Calculated properties

When an O atom (bonded to 2 In and 2 Zn; 3.04 Å from the defect) at an O vacancy holding two H (charge +2; as one H on metal and a hydroxyl; the missing O was bonded to 1 In, 1 Ga and 2 Zn; nearest metals Zn at 1.7 Å, Ga at 2.0 Å, Zn at 2.1 Å, In at 3.0 Å and Ga at 3.4 Å) in amorphous In-Ga-Zn oxide (In:Ga:Zn = 3:1:2) is calculated with LAK on r2SCAN geometries (remark: such values missed their lab check; a learned potential made the glass; includes a lasting rearrangement of the glass), the quadrupole coupling C_Q of ¹⁷O is -1.21 MHz.
When an O atom (bonded to 1 Ga and 2 Zn; 3.56 Å from the defect) at an O vacancy (charge +2; the missing O was bonded to 2 In and 1 Zn; nearest metals In at 2.0 Å, In at 2.1 Å, Zn at 2.8 Å, Zn at 3.5 Å and Ga at 3.6 Å) in non-crystalline InGaZnO₄ is calculated with DFT-r2SCAN (remark: such values missed their lab check; a learned potential made the glass; includes a lasting rearrangement of the glass), the quadrupole coupling C_Q of ¹⁷O is -3.65 MHz and the field-gradient asymmetry η is 0.11.
When an O atom (bonded to 2 In and 2 Zn; 2.21 Å from the defect) at interstitial H (charge -1; as a hydroxyl; nearest metals Zn at 2.3 Å, Zn at 2.5 Å, Zn at 2.7 Å, In at 2.7 Å and In at 2.8 Å) in amorphous In-Ga-Zn-O (In:Ga:Zn = 4:2:3) is calculated with HSE06 on r2SCAN geometries (remark: such values missed their lab check; a learned potential made the glass; it may ionize in a larger cell; metals trap two of the electrons, and in HSE06 such forms are almost never as stable as charge +1), the quadrupole coupling C_Q of ¹⁷O is 3.28 MHz.
We ran DFT-r2SCAN on an O atom (bonded to 4 Zn; 3.73 Å from the defect) at interstitial H (charge +1; as a hydroxyl; nearest metals Zn at 2.2 Å, Zn at 2.4 Å, Zn at 2.5 Å, In at 2.6 Å and In at 2.7 Å) in In-Zn-O in the amorphous phase (In:Zn at. ratio 1:1) (remark: such values missed their lab check; a learned potential made the glass; includes a lasting rearrangement of the glass) and found that its quadrupole coupling C_Q of ¹⁷O is -2.36 MHz and its field-gradient asymmetry η is 0.74.
When an O atom (bonded to 4 Ga; 3.53 Å from the defect) at an O vacancy holding one H (charge -1; as H on metal; the missing O was bonded to 3 Ga; nearest metals Ga at 1.3 Å, Ga at 1.6 Å, Ga at 2.6 Å, Ga at 3.5 Å and Ga at 3.5 Å) in non-crystalline Ga₂O₃ is calculated with HSE06 on r2SCAN geometries (remark: such values missed their lab check; a learned potential made the glass; metals trap two of the electrons, and in HSE06 such forms are almost never as stable as charge +1), the quadrupole coupling C_Q of ¹⁷O is 2.94 MHz.
We ran HSE06 on r2SCAN geometries on an O atom (bonded to 3 Ga at 1.85 to 1.93 Å) in amorphous In-Ga oxide (In:Ga = 1:2) (defect-free, quenched sample 2) (remark: such values missed their lab check; a learned potential made the glass) and found that its quadrupole coupling C_Q of ¹⁷O is 4.92 MHz.
We ran HSE06 on r2SCAN geometries on an O atom (bonded to 2 In and 2 Zn; 3.42 Å from the defect) at interstitial H (charge +1; as a hydroxyl; nearest metals Zn at 2.3 Å, In at 2.7 Å, Zn at 2.7 Å, Zn at 2.8 Å and In at 2.8 Å) in In-Zn-O in the amorphous phase (In:Zn at. ratio 1:3) (remark: such values missed their lab check; a learned potential made the glass) and found that its quadrupole coupling C_Q of ¹⁷O is -2.44 MHz.
When an O atom (bonded to 1 Ga and 3 Zn at 1.94 to 2.00 Å) in Ga-Zn-O in the amorphous phase (Ga:Zn at. ratio 1:5) (defect-free, quenched sample 2) is calculated with r2SCAN with semicore states (remark: such values missed their lab check; a learned potential made the glass), the quadrupole coupling C_Q of ¹⁷O is -2.78 MHz.
When an O atom (bonded to 3 In; 3.47 Å from the defect) at interstitial H (charge +1; as a hydroxyl; nearest metals In at 2.6 Å, In at 2.7 Å, In at 2.8 Å, In at 2.9 Å and In at 3.1 Å) in non-crystalline In₂O₃ is calculated with HSE06 on r2SCAN geometries (remark: such values missed their lab check; a learned potential made the glass), the quadrupole coupling C_Q of ¹⁷O is 3.03 MHz.
We ran DFT-r2SCAN on an O atom (bonded to 2 Ga and 1 Zn at 1.80 to 2.11 Å) in Ga-Zn-O in the amorphous phase (Ga:Zn at. ratio 5:1) (defect-free, quenched sample 2) (remark: such values missed their lab check; a learned potential made the glass) and found that its quadrupole coupling C_Q of ¹⁷O is -4.21 MHz and its field-gradient asymmetry η is 0.84.
We ran LAK on r2SCAN geometries on an O atom (bonded to 1 Ga and 3 Zn; 2.71 Å from the defect) at interstitial H (charge -1; as a hydroxyl; nearest metals Zn at 2.5 Å, In at 2.5 Å, Zn at 2.6 Å, Zn at 2.6 Å and In at 2.7 Å) in amorphous In-Ga-Zn-O (In:Ga:Zn = 1:1:4) (remark: such values missed their lab check; a learned potential made the glass; it may ionize in a larger cell; metals trap two of the electrons, and in HSE06 such forms are almost never as stable as charge +1; includes a lasting rearrangement of the glass) and found that its quadrupole coupling C_Q of ¹⁷O is 2.12 MHz.
We ran LAK on r2SCAN geometries on an O atom (bonded to 2 In and 1 Zn; to 2 In and 2 Zn without the defect; 1.55 Å from the defect) at interstitial H (charge -1; as a hydroxyl; nearest metals Zn at 2.3 Å, Zn at 2.4 Å, Zn at 2.5 Å, In at 2.8 Å and Zn at 3.0 Å) in amorphous In-Zn oxide (In:Zn = 1:2) (remark: such values missed their lab check; a learned potential made the glass; metals trap two of the electrons, and in HSE06 such forms are almost never as stable as charge +1) and found that its quadrupole coupling C_Q of ¹⁷O is -3.65 MHz.
We ran HSE06 on r2SCAN geometries on an O atom (bonded to 3 In and 1 Ga; 2.80 Å from the defect) at an O vacancy (charge +2; the missing O was bonded to 2 In, 1 Ga and 1 Zn; nearest metals Zn at 1.9 Å, In at 2.3 Å, In at 2.5 Å, Ga at 2.5 Å and Ga at 3.6 Å) in amorphous In-Ga-Zn-O (In:Ga:Zn = 10:1:1) (remark: such values missed their lab check; a learned potential made the glass) and found that its quadrupole coupling C_Q of ¹⁷O is 3.71 MHz.
When an O atom (bonded to 1 In, 1 Ga and 1 Zn; 3.70 Å from the defect) at an O vacancy (charge 0; the missing O was bonded to 1 In, 1 Ga and 1 Zn; nearest metals Ga at 1.4 Å, In at 1.8 Å, Zn at 2.0 Å, In at 3.6 Å and In at 3.8 Å) in amorphous In-Ga-Zn-O (In:Ga:Zn = 2:1:1) is calculated with DFT-r2SCAN (remark: such values missed their lab check; a learned potential made the glass), the quadrupole coupling C_Q of ¹⁷O is 4.11 MHz and the field-gradient asymmetry η is 0.47.
When an O atom (bonded to 3 In and 1 Ga; 2.44 Å from the defect) at interstitial H (charge -1; as H on metal; nearest metals Zn at 1.7 Å, In at 1.8 Å, In at 2.4 Å, In at 3.1 Å and Zn at 3.6 Å) in amorphous In-Ga-Zn-O (In:Ga:Zn = 2:1:2) is calculated with LAK on r2SCAN geometries (remark: such values missed their lab check; a learned potential made the glass; usually not the lowest form at this charge; the sign means little, as η is near 1), the quadrupole coupling C_Q of ¹⁷O is 3.31 MHz.
When an O atom (bonded to 1 Ga and 2 Zn; 2.89 Å from the defect) at an O vacancy (charge 0; the missing O was bonded to 2 In and 1 Ga; nearest metals Ga at 1.6 Å, In at 1.7 Å, In at 2.2 Å, Zn at 2.7 Å and Ga at 2.7 Å) in amorphous In-Ga-Zn-O (In:Ga:Zn = 1:3:2) is calculated with DFT-r2SCAN (remark: such values missed their lab check; a learned potential made the glass), the quadrupole coupling C_Q of ¹⁷O is 5.06 MHz and the field-gradient asymmetry η is 0.67.